DFT results

crystal & case & functional & remark & result \\
\hline
dissociation of adsorbed CH3CH(CH2)CH3 into adsorbed CH3C(CH2)CH3 and H on the Al/Ru-terminated RuAl(110) surface & - & RPBE//rev-vdW-DF2 & not checked against measurements & reaction energy with each species adsorbed separately -0.34 eV \\
reaction Al(N(CH3)2)I2* → Al(N(CH3)2)I* + I* on Al-terminated D023-ZrAl3(110) & - & rev-vdW-DF2 & this method puts whole depositions too far uphill & reaction energy with each species adsorbed separately -0.26 eV \\
CH3OH* → CH3O* + H* on acac-precovered Mo(110) (2.3 acac/nm²) & 1.75 nm² cell, acac: acetylacetonate & optB88-vdW//rev-vdW-DF2 & not checked against measurements; the layer has a lower arrangement that the search missed & reaction energy with each species adsorbed separately -1.17 eV \\
step with initial state cyclo[C(C(CH)(CH3))CHCHC(CH3)(O)CHCH]* and final state cyclo[C(C(CH)(CH3))CCHC(CH3)(O)CHCH]* + H* on Ru (10-11) & - & rev-vdW-DF2 & not checked against measurements & reaction energy with each species adsorbed separately -0.38 eV \\
the reaction SiF(CH3)3* → SiF(CH3)2* + CH3* on W(110) & - & optB88-vdW//rev-vdW-DF2 & not checked against measurements & reaction energy with each species adsorbed separately -0.82 eV \\
wurtzite ZnO(10-10) with a hydroxylated surface: terminal OH 3.0 nm⁻², bridging OH 3.0 nm⁻², H2O 3.0 nm⁻² & reaction O-H* + WF6 → O-WF5* + HF (first ligand exchange), 1.34 nm² supercell & HSE06-D3(BJ)//r2SCAN+rVV10 & not checked against measurements & best-site reaction energy including product desorption, from separated reactants to separated products (best of the sites found) -1.09 eV \\
the reaction CH3N(CH3)CH2CH2NCH3* → CH3N(CH3)CH2CHNCH3* + H* on Al-terminated NiAl(100) & - & r2SCAN+rVV10//rev-vdW-DF2 & not checked against measurements & reaction energy with each species adsorbed separately -0.72 eV \\
I loss from SiH2I2* to give SiH2I* and I* on the Si-terminated (110) facet of Mo3Si already carrying 8.9 Cl adatoms per nm² & supercell area of 1.35 nm² & rev-vdW-DF2 & not checked against measurements; it may split as it lands; the layer rearranges into a higher form than its reference, and a lower one may exist & reaction energy with each species adsorbed separately 1.44 eV \\
elementary step CCHCH2CHC* + O* → CCHCHCHC* + OH* on Pt(111) & - & rev-vdW-DF2 & not checked against measurements & reaction energy with each species adsorbed separately 0.15 eV \\
ligand-dissociation step Ir(cyclo[CH2CH2CHCHCH2CHCHCH])* ⟶ Ir* + cyclo[CH2CH2CHCHCH2CHCHCH]* at the Ir(100) surface & - & rev-vdW-DF2 & this method puts whole depositions too far uphill & reaction energy with each species adsorbed separately -0.16 eV \\
bare GaAs(110) & etch step (*As)2(*AsH)GaBr → the surface without it + GaBr(g) (GaBr leaving; once the site has reacted with 1 HBr), 1.35 nm² cell & HSE06-D3(BJ)//r2SCAN+rVV10 & not checked against measurements; it's only for a move to another site & reaction energy, products adsorbed (before desorption) 1.84 eV \\
AlH(CH3)2* → Al(CH3)2* + H* on Al/Rh-terminated RhAl(110) with 7.9 preadsorbed CH3 per nm² & supercell area of 1.01 nm² & optB88-vdW//rev-vdW-DF2 & this method puts whole depositions too far uphill & reaction energy with each species adsorbed separately -0.07 eV \\